Computed values

r2SCAN+rVV10 gives an isolated N atom on unsupported monolayer WS2 (1H phase) with one upper-surface S vacancy (permeation TS) (remark: a lower path may be missing) an energy cost of deforming the sheet of 3.95 eV and a net spin moment of 1 Bohr magnetons.
r2SCAN+rVV10 gives a lone platinum (Pt) atom on free-standing pristine monolayer 1H-MoS2, lattice stretched 6% in both in-plane directions (at the top of the penetration barrier) a ΔE_def(sheet) of 4.60 eV.
r2SCAN+rVV10 predicts that Re single atom + 2 V_S (adjacent, both top layer) in free-standing 1H-WS2 monolayer (at the top of the penetration barrier) has a ΔE_def(sheet) of 5.85 eV.
r2SCAN+rVV10 gives one rhenium atom on an unsupported 1H-phase MoSe2 monolayer with one selenium vacancy on the upper side (at the top of the penetration barrier) (remark: the top is a crossing of two electronic states) a ΔE_def(sheet) of 0.58 eV.